## V2Ru (P4/mmm)
DFT-PBEsol results
lowest zone-center optical phonon frequency (negative if imaginary): 100.4 cm⁻¹

## HfAlSi (P-62m)
PET-OMAD-S (machine-learned potential) results
lowest zone-center optical phonon frequency (negative if imaginary): 106.4 cm⁻¹